Computed values

With PET-OMat-S (machine-learned potential), we obtain for monoclinic NaKH4N2 (Pm) (remark: without LO-TO splitting) a top zone-centre optical mode of 3385 cm^-1.
Calculations on tetragonal VHf3CN3 (I4mm) with MACE-MPA-0 (machine-learned potential) yield a volume of 11 Å^3/atom.
With PBE+U, we obtain for rhombohedral BiTiLa2O6 (R3) a highest spin moment of any atom of 0.451 Bohr magnetons.
Calculations on ZrGeO4 (P21/c) with rigid-ion Morse (force field) yield a G_VRH of 135.3 GPa, a Young's modulus (Voigt–Reuss–Hill average) of 346.7 GPa, a VRH Poisson's ratio of 0.281, a longitudinal sound velocity v_l (polycrystalline) of 8.813 km/s, a polycrystalline transverse sound velocity of 4.861 km/s and a Debye temperature (elastic) of 724.9 K.
Calculations on hexagonal NbBiSi2 (P6_3mc) with HSEsol yield a theoretical E_gap of 0.0 eV.
With r2SCAN+rVV10, we obtain for Sc2AlN3 (Immm) (+1.5% biaxial strain in the (001) plane) (remark: doubtful) an electron effective mass m* of 0.34 m_e.
Calculations on AgInOS (R3m) with MACE-MPA-0 (machine-learned potential) (remark: without LO-TO splitting) yield a top zone-centre optical mode of 308 cm^-1.
With DFT (LDA), we obtain for In2AlAs2Sb (Imm2) (+2% uniaxial strain along [001]) a ΔE vs. the undeformed cell of 1.700 meV/atom and a uniaxial stress σ (positive in tension) of 1.027 GPa.